crystal  space group  functional  result
rhombohedral MgCuGa2  #160  r2SCAN  Cu 3d contribution to N(E_F) in states per eV per Cu atom 0.062; Ga 4s contribution to N(E_F) in states per eV per Ga atom 0.069; Ga 4p contribution to N(E_F) in states per eV per Ga atom 0.26
tetragonal FeCoSn4  #97  r2SCAN  Fe 3d contribution to N(E_F) in states per eV per Fe atom 0.50; Co 3d contribution to N(E_F) in states per eV per Co atom 0.94; Sn 5s contribution to N(E_F) in states per eV per Sn atom 0.061; Sn 5p contribution to N(E_F) in states per eV per Sn atom 0.19
MgZn2-type LuOs2  -  r2SCAN  Lu 5d contribution to N(E_F) in states per eV per Lu atom 0.40; Lu 4f contribution to N(E_F) in states per eV per Lu atom 0.009; Os 5d contribution to N(E_F) in states per eV per Os atom 1.13
Chevrel-phase LaMo6Se8  -  r2SCAN  La 5d contribution to N(E_F) in states per eV per La atom 0.18; La 4f contribution to N(E_F) in states per eV per La atom 0.089; Mo 4d contribution to N(E_F) in states per eV per Mo atom 0.81; Se 4p contribution to N(E_F) in states per eV per Se atom 0.28
tetragonal Ca2Au4ZnAl3  #115  r2SCAN  Ca 3d contribution to N(E_F) in states per eV per Ca atom 0.55; Au 5d contribution to N(E_F) in states per eV per Au atom 0.092; Zn 3d contribution to N(E_F) in states per eV per Zn atom 0.009; Al 3p contribution to N(E_F) in states per eV per Al atom 0.61
rhombohedral Mn2Sn(PO4)3  #167  r²SCAN+U  Mn 3d contribution to N(E_F) in states per eV per Mn atom 0.78; Sn 5s contribution to N(E_F) in states per eV per Sn atom 0.007; Sn 5p contribution to N(E_F) in states per eV per Sn atom 0.011; P 3p contribution to N(E_F) in states per eV per P atom 0.011; O 2p contribution to N(E_F) in states per eV per O atom 0.091
monoclinic Ca3UZr2N6  #12  r2SCAN  Ca 3d contribution to N(E_F) in states per eV per Ca atom 0.25; U 6d contribution to N(E_F) in states per eV per U atom 0.14; U 5f contribution to N(E_F) in states per eV per U atom 0.83; Zr 4d contribution to N(E_F) in states per eV per Zr atom 0.53; N 2p contribution to N(E_F) in states per eV per N atom 0.037
tetragonal MgV2Ni9  #123  r2SCAN  V 3d contribution to N(E_F) in states per eV per V atom 0.68; Ni 3d contribution to N(E_F) in states per eV per Ni atom 0.13